First-principles data

Ca$_2$PdIn (P4/mmm), (110) surface plane, 9.9 Å film / LDA / work function 3.25 eV
K5AuO2Te (P4/mmm), neutral K vacancy (10-fold site), 36-atom cell / r²SCAN / mean outward shift of the defect site's first shell of neighbours 0.103 Å / largest shift of a host atom 0.218 Å